Calculations on FrRb2Br3 in P-3m1 with PET-MAD-S 1.6 (machine-learned potential) yield a lowest optical-branch frequency at the BZ center (negative for an imaginary mode) of 27.15 cm-1.
Calculations on BaIrRhP2 in I-4m2 with DFT (PBEsol) yield a lowest optical-branch frequency at the BZ center (negative for an imaginary mode) of 79.27 cm-1.